DFT results

At the SevenNet-0 (machine-learned potential) level, O8Ta2TiY (space group P2) shows a shear modulus (Hill average) of 49.02 GPa, a Young's modulus (Hill average) of 132.9 GPa, a Poisson's ratio (Hill average) of 0.356, a longitudinal speed of sound in a polycrystal of 5.592 km/s, a transverse speed of sound in a polycrystal of 2.646 km/s and an elastic Debye temperature of 383.1 K.
According to PET-OMat-S (machine-learned potential), B2O6ScV (space group R-3) has a shear modulus (Hill average) of 78.66 GPa, a Young's modulus (Hill average) of 203.9 GPa, an elastic constant C11 of 332.4 GPa, an elastic constant C12 of 135.9 GPa, an elastic constant C13 of 102.4 GPa and an elastic constant C33 of 207.7 GPa.
At the MACE-MPA-0 (machine-learned potential) level, infinite-layer LaNiO2 shows a shear modulus (Hill average) of 53.82 GPa, a Young's modulus (Hill average) of 138.0 GPa, an elastic constant C11 of 183.0 GPa, an elastic constant C12 of 86.83 GPa, an elastic constant C13 of 57.14 GPa and an elastic constant C33 of 184.4 GPa.
According to PET-OMAD-S (machine-learned potential), B2CaTe4 (space group I4/m) has a shear modulus (Hill average) of 12.01 GPa, a Young's modulus (Hill average) of 31.72 GPa, an elastic constant C11 of 58.03 GPa, an elastic constant C12 of 22.89 GPa, an elastic constant C13 of 5.87 GPa and an elastic constant C33 of 80.02 GPa.